Computed values

With r2SCAN, we obtain for tetragonal Ti2Ni5Cu [I4/mmm] a Fermi-level density of states of 1.20 per eV per atom.
Calculations on Sr3Ag2Bi4 [C2/m] with r2SCAN+rVV10 yield a Fermi-level density of states of 0.088 per eV per atom.
With r2SCAN, we obtain for monoclinic Ta5Mo [P2/m] a Fermi-level density of states of 1.00 per eV per atom.
Calculations on orthorhombic Zr6Fe2Al [Immm] with r2SCAN yield a Fermi-level density of states of 1.01 per eV per atom.
With r2SCAN, we obtain for tetragonal Sc3Rh2Pd [P4/mmm] a Fermi-level density of states of 0.41 per eV per atom.
Calculations on rhombohedral KMo6S8 [R-3] with r2SCAN yield a Fermi-level density of states of 0.52 per eV per atom.
Calculations on tetragonal Y2ScRh5Si2 [P4/mbm] with r2SCAN yield a Fermi-level density of states of 0.28 per eV per atom.
With r2SCAN, we obtain for orthorhombic Pu2Ir5B4 [Fmmm] a Fermi-level density of states of 0.42 per eV per atom.
Calculations on Ba8RhPd3 [C222] with r2SCAN yield a Fermi-level density of states of 0.59 per eV per atom.
With r2SCAN, we obtain for orthorhombic Ca2Pt6GeAs [Pmmn] a Fermi-level density of states of 0.46 per eV per atom.
With r2SCAN+U+rVV10, we obtain for triclinic Li2AgMnBr6 [P1] a Fermi-level density of states of 0.19 per eV per atom.
Calculations on orthorhombic Ce2YbPdPt2Sn3 [Amm2] with r2SCAN yield a Fermi-level density of states of 1.06 per eV per atom.
With r2SCAN, we obtain for BaAg2Au3 [Cmcm] a Fermi-level density of states of 0.34 per eV per atom.
Calculations on tetragonal Sr2Pd3AuSb4 [P-4m2] with r2SCAN yield a Fermi-level density of states of 0.36 per eV per atom.
With r2SCAN, we obtain for trigonal Sc9Sn3N2 [P-3m1] a Fermi-level density of states of 0.64 per eV per atom.
Calculations on monoclinic La3Au8Ge3 [C2/m] with r2SCAN yield a Fermi-level density of states of 0.37 per eV per atom.
Calculations on monoclinic La7Sn3 [C2/m] with r2SCAN yield a Fermi-level density of states of 1.05 per eV per atom.
Calculations on orthorhombic MnAm2SbO7 [Imma] with r2SCAN+U yield a Fermi-level density of states of 0.39 per eV per atom.
With r2SCAN, we obtain for monoclinic Ca3Ag4Al7 [C2/m] a Fermi-level density of states of 0.36 per eV per atom.
With r2SCAN, we obtain for tetragonal Zr6CoZn [I4/mmm] a Fermi-level density of states of 0.81 per eV per atom.
Calculations on hexagonal La2Ir9B6 [P6/mmm] with r2SCAN yield a Fermi-level density of states of 0.22 per eV per atom.
With r2SCAN, we obtain for orthorhombic BaSrGe4 [Immm] a Fermi-level density of states of 0.40 per eV per atom.
With r2SCAN, we obtain for hexagonal Y2Au2GeSi [P-6m2] a Fermi-level density of states of 0.38 per eV per atom.
Calculations on orthorhombic Ce2Br5F2 [Cmmm] with r2SCAN+U yield a Fermi-level density of states of 0.92 per eV per atom.
With r2SCAN, we obtain for monoclinic Au4ZnAl [C2/c] a Fermi-level density of states of 0.26 per eV per atom.
With r2SCAN+rVV10, we obtain for monoclinic PdPtSe4 [P2/m] a Fermi-level density of states of 0.31 per eV per atom.
Calculations on Sr2RhGe [R3m] with r2SCAN+rVV10 yield a Fermi-level density of states of 0.83 per eV per atom.
With r2SCAN, we obtain for hexagonal DyNiSn [P-62m] a Fermi-level density of states of 0.35 per eV per atom.
Calculations on Sr3Mg6In5 [Immm] with r2SCAN yield a Fermi-level density of states of 0.50 per eV per atom.
With r2SCAN, we obtain for cubic CaLaZnGe [F-43m] a Fermi-level density of states of 0.73 per eV per atom.
With r2SCAN, we obtain for orthorhombic La3Al [Pmmn] a Fermi-level density of states of 1.06 per eV per atom.
Calculations on rhombohedral Sr3MgPd8 [R3m] with r2SCAN yield a Fermi-level density of states of 0.59 per eV per atom.